First-principles data

r2SCAN predicts that TiVW [Imma] has an unscreened free-carrier plasma energy ħω_p of 4.05 eV, a minimum unscreened plasma energy over polarizations of 3.68 eV, an energy of the lowest-lying plasmon of 10.61 eV, a LSPR quality factor −ε′/ε″ (λ = 633 nm) of 0.01, a solar absorptance αs (opaque) of 38 % and a visible light transmittance of a 10 nm film of 14 %. r2SCAN gives YScNi2Si4 [Amm2] a Bader partial charge averaged over Y sites of 1.68 e, a Bader partial charge averaged over Sc sites of 1.61 e, a Bader partial charge averaged over Ni sites of -1.11 e and a Bader partial charge averaged over Si sites of -0.27 e. r2SCAN+rVV10 gives vanadium diselenide [C2/m] a Js of 0.21 T and a P(EF) of 81 %. r2SCAN gives Ca₂Al₂Sn₂O₉ [Pbcn] an oxygen 2p occupation number per atom of 5.2 and a centroid of the occupied O 2p PDOS (E_VBM = 0) of -1.80 eV.